We ran HSE06 hybrid DFT on a (001) film of TaNb2 (ca. 10 Å thick) and found that its work function is 3.68 eV.

When the (001) face of Ta11Ru (space group #71) (d_slab = 20.6 Å) is calculated with HSE06 hybrid DFT, the work function is 4.96 eV.

We ran HSE06 hybrid DFT on the (100) surface of MgHfZn (space group P4/nmm) (9.6 Å film) and found that its work function is 3.44 eV.

We ran HSE06 hybrid DFT on the (110) face of HfCrRuAl (space group #216) (d_slab = 11.0 Å) and found that its work function is 4.20 eV.

We ran WC on a (110) film of CaLaS2 (approx. thickness: 12 Å, orientation: {100} (parent cubic basis)) and found that its work function is 2.02 eV.

When the (110) surface of CaZn (space group Pm-3m) (15.3 Å film) is calculated with HSE06 hybrid DFT, the work function is 3.11 eV.

We ran HSE06 hybrid DFT on the (001) face of NbCoGe (space group #62) (d_slab = 3.5 Å) and found that its work function is 4.02 eV.

When the (001) face of Pt2Cu (space group #139) (d_slab = 22.3 Å) is calculated with r2SCAN+SOC, the work function is 5.70 eV.

We ran r2SCAN meta-GGA on the (010) face of GeSiCSn (space group #25) (d_slab = 5.6 Å) (remark: doubtful) and found that its work function is 4.71 eV.

When a (100) film of ScHfSn (about 8 Å thick ({110} on the underlying tetragonal axes), with Lu for the outermost Sc) is calculated with HSE06 hybrid DFT, the work function is 3.94 eV.

We ran HSE06 hybrid DFT on the (10-10) surface of Y3Rh2Au3 (space group P-62m) (12.3 Å film) and found that its work function is 3.38 eV.

We ran GGA-PBEsol on the (10-10) face of ZrCu2Ga (space group #194) (d_slab = 7.2 Å) and found that its work function is 3.95 eV.

We ran r2SCAN meta-GGA on the (001) surface of RuP3 (space group P-1) (10.9 Å film) and found that its work function is 5.22 eV.

We ran HISS on the (100) face of MnFe7 (space group #139) (d_slab = 7.9 Å) (remark: doubtful) and found that its work function is 4.69 eV.

When a (11-20) film of SrPdSb (film thickness ~9 Å, plane indexed on the ordered lattice, P replacing the outermost Sb atoms) is calculated with BLYP, the work function is 2.75 eV.

When the (100) face of TiSnSb (space group #70) (d_slab = 8.2 Å) is calculated with GGA-PBEsol, the work function is 4.19 eV.

When a (0001) film of MoPt3Pd3 (film thickness ~9 Å, plane indexed on the ordered lattice, Au replacing the outermost Pd atoms) is calculated with GGA-PBEsol, the work function is 5.34 eV.

We ran r2SCAN+rVV10 on the point defect O_S (next to 1 Mn and 2 Nb) in a sheet of NbMn2S6 (on 1 of 18 sublattice sites) (remark: doubtful) and found that its work function is 5.49 eV.

When the (100) surface of Sc2Zn (space group I4/mmm) (4.9 Å film) is calculated with HSE06 hybrid DFT, the work function is 3.53 eV.

When the (010) face of Ti2Mo3Si4 (space group #14) (d_slab = 13.2 Å) is calculated with HSE06 hybrid DFT, the work function is 3.96 eV.

When the (0001) face of In2Te (space group #164) (d_slab = 22.1 Å) is calculated with GGA-PBEsol, the work function is 3.87 eV.

When the (010) face of TaWMo2 (space group #71) (d_slab = 6.7 Å) is calculated with r2SCAN meta-GGA, the work function is 4.76 eV.

When the (11-20) surface of trigonal BaSi2 (space group P-3m1) (10.1 Å film) is calculated with HSE06 hybrid DFT, the work function is 3.00 eV.

When the (11-20) face of ScAuIn (space group #194) (d_slab = 9.5 Å) is calculated with HSE06 hybrid DFT, the work function is 4.18 eV.